## InGaZnO4 (P2/m), Ag(Ga), Ga and Zn ordered in rows, charge -1, spin 1/2, about Cs symmetry, nucleus: In with 6 O at 2.16 to 2.23 Å, 3.68 Å from the atom with the most spin
r2SCAN on HSE06 geometries results
remark: the isotropic part lacks core polarization
Fermi contact hyperfine parameter a of ¹¹⁵In: -15.7 MHz
anisotropic ¹¹⁵In hyperfine interaction constant b (A∥ = a + 2b): 0.71 MHz

## bixbyite In2O3, N(O)–N(O) pair, charge +3, spin 1/2, about C1 symmetry, nucleus: In with 4 O at 2.06 to 2.12 Å and 2 N at 2.34 to 2.40 Å, 2.4 Å from the atom with the most spin
r2SCAN on HSE06 geometries results
remark: the isotropic part lacks core polarization
Fermi contact hyperfine parameter a of ¹¹⁵In: -27.3 MHz
anisotropic ¹¹⁵In hyperfine interaction constant b (A∥ = a + 2b): 5.64 MHz